Task: estimate the ωB97M-V//r2SCAN+rVV10 result for the ligand transfer O* + COCl2 → O-COCl* + Cl*, which hands Cl to a top Al atom (originally bonded to 3 O) on clean α-Al<sub>2</sub>O<sub>3</sub>(0001) (1.37 nm^2 surface supercell) (remark: not checked against measurements).
Answer: adsorption energy before reaction (negative if bound) -1.00 eV, reaction energy (from the separated reactants to the product) -2.46 eV and reaction energy (from the separated reactants to the product, at the best site found) -2.56 eV

Task: estimate the LC-ωPBE-D3(BJ)/SMD//B3LYP-D4 result for the hydrolysis of the Ge-Ge bond in GeF<sub>3</sub>-GeH<sub>3</sub> (a cluster model of germanium) in aqueous solution (extra explicit H2O: 3, medium: pure water, mechanism: associative) (remark: this method missed its lab check; ωB97M-V's barriers for Ge and SiGe are far above those from measured etch rates).
Answer: Gibbs energy barrier at 25 °C (largest rise from the reactants or any minimum reached first) 198.1 kJ/mol and log10 of the Eyring rate per bond in s⁻¹ (25 °C, in pure water) -21.9

Task: estimate the transition-state theory on r2SCAN+rVV10 result for Si3H8 adsorbed on H-capped silicon (100)-(2×1) surface, one H on each atom of the dimers (surface cell area 1.18 nm², p = 10 Pa) (remark: not checked against measurements).
Answer: log10 of the equilibrium fractional coverage by the intact molecule, ignoring reactions (250 °C) -9.5

Q: What does scalar-relativistic MP2 give for an isolated W⁰–Pb⁰ atom pair (state: lowest found, energy reference: free atoms) (remark: not checked against measurements)?
A: The interaction energy (0.9 Å apart) is 558.0 eV, the interaction energy (1 Å apart) is 347.5 eV and the interaction energy (1.1 Å apart) is 222.6 eV.

Q: What does DFT (r2SCAN) give for an O atom (bonded to 3 In and 1 Ga; 3.16 Å from the defect) at an O vacancy holding one H (charge -1; as H on metal; the missing O was bonded to 3 In and 1 Ga; nearest metals Ga at 1.6 Å, In at 2.2 Å, In at 2.4 Å, In at 2.5 Å and Ga at 3.4 Å) in amorphous In-Ga-Zn oxide (In:Ga:Zn = 2:1:2) (remark: such values missed their lab check; a learned potential made the glass; it may ionize in a larger cell; metals trap two of the electrons, and in HSE06 such forms are almost never as stable as charge +1; includes a lasting rearrangement of the glass)?
A: The quadrupole coupling C_Q of ¹⁷O is -2.55 MHz and the field-gradient asymmetry η is 0.84.

Q: What does B2GP-PLYP-D3(BJ)//ωB97X-D3(BJ) give for the gas-phase dissociative ionization e⁻ + TaCl2 → TaCl + Cl⁺ + 2 e⁻ (remark: not checked against measurements; includes a large, rough spin-orbit shift; a ground state's spin is unsure; spin-contaminated)?
A: The thermochemical threshold energy at 0 K is 18.04 eV.

Task: estimate the PBEsol ΔSCF on r2SCAN+rVV10 geometries result for a C atom (bonded to 3 H and S) of intact adsorbed MeSH on bare, unpassivated (001) surface of the C54 polymorph of TiSi<sub>2</sub> (adsorbed at a surface density of 0.64 × 10¹⁴ per cm²) (remark: not checked against measurements; the thin slab distorts; the surface is metastable, as it has a lower form).
Answer: core-level C 1s binding-energy shift (relative to C bonded to 3 H and S in gaseous MeSH, after adding the adsorbate-free surface's work function) -2.18 eV

Task: estimate the r2SCAN on r2SCAN+rVV10 geometries result for one NO molecule in a-SiO<sub>2</sub> after densification (passing through a ring of 9 Si and 9 O at one periodic cell's bottleneck, centred 2.04 Å from the nearest atom of the undisturbed structure, closest contact 2.23 Å between N of the gas and O of the glass) (remark: not checked against measurements; the glass is a bond-switching model; the search can miss sites where the gas takes an electron or reacts).
Answer: barrier to permeation (highest point of the easiest path through the glass, relative to the free gas) 1.79 eV and barrier to diffusion (highest point of the easiest path through the glass, relative to the lowest site) 1.70 eV

Task: estimate the r2SCAN+rVV10 result for wurtzite Al0.67Sc0.33N with Zn on 4.17% of the cation sites and Ti on 4.17% of the cation sites (stress-free, one quasi-random Al28Sc16Ti2Zn2N48 cell) (remark: this method missed its lab check).
Answer: optical permittivity perpendicular to c 5.21 and optical permittivity along c 5.54

Task: estimate the DFT (LDA) result for polar o-Hf<sub>0.5</sub>Zr<sub>0.5</sub>O<sub>2</sub> with 6.25% of the cations replaced by Ge (biaxially strained (-1%) (111) film, one Hf<sub>15</sub>Zr<sub>15</sub>Ge<sub>2</sub>O<sub>64</sub> special quasi-random supercell, monodomain state, direction 1 the long axis and direction 3 the polar axis, with P measured from fluorite) (remark: not checked against measurements).
Answer: elastic constant C11 382 GPa, elastic constant C22 395 GPa, elastic constant C33 389 GPa, elastic constant C23 140 GPa, elastic constant C13 127 GPa and elastic constant C12 157 GPa

Q: What does ωB97M-V//r2SCAN+rVV10 give for trimethyl(pyrrolidino)silane adsorbed on hydroxylated monoclinic HfO2(-111), with 2.3 terminal OH and 2.3 bridging OH per nm² (adsorbed as the whole molecule, 0.76 per square nanometre) (remark: not checked against measurements)?
A: The adsorption energy (negative if bound) is -1.49 eV.

Task: estimate the RPBE//r2SCAN+rVV10 result for the etch step Cl2(g) → 2 Cl (each on 1 Ir) (Cl2 breaking its Cl-Cl bond) on clean (110) surface of IrO<sub>2</sub> (1.20 nm^2 surface supercell) (remark: not checked against measurements).
Answer: adsorption energy before reaction (negative if bound) -0.73 eV